First-principles data

Q: What does PET-OMat-S (machine-learned potential) give for ordered ZrSi$_{0.5}$Ge$_{0.5}$ in Pmn2$_{1}$, orthorhombic (-1% biaxial strain parallel to (001))?
A: The strain energy per atom is 3.102 meV/atom and the average in-plane stress (tensile positive) is -2.746 GPa.

Q: What does GGA-PBEsol give for tetragonal ZrO$_{2}$ (-1.2% uniaxial strain parallel to [001])?
A: The strain energy per atom is 1.737 meV/atom and the applied uniaxial stress (σ > 0 for tension) is -3.791 GPa.

Task: estimate the LDA result for In4NAs3 in Pmm2 (+2% biaxial strain in the (010) plane, other dimensions held).
Answer: strain energy per atom 8.700 meV/atom and average in-plane stress (tensile positive) 2.946 GPa

Q: What does PET-OMat-S (machine-learned potential) give for In2Ga2PSb3 in Amm2 (+1.6% biaxial strain in the (001) plane)?
A: The strain energy per atom is 3.080 meV/atom and the average in-plane stress (tensile positive) is 0.995 GPa.